Compound & System & Functional & Remark & log10 of the reverse rate coefficient in s⁻¹ per surface site at 300 °C, for unit coverages of the reacting species \\
\hline
SiI(ads) → I(ads) + Si(ads) on Mo(110) with 16.9 Si atoms per nm² preadsorbed & A = 1.12 nm² & harmonic transition-state theory on optB88-vdW//rev-vdW-DF2 & the same calculation in rev-vdW-DF2 missed its lab check on clean surfaces' barriers; the barrier may be too high, as the path starts above the reactants' lowest state; the saddle has no imaginary mode on a rigid slab & 10.0 \\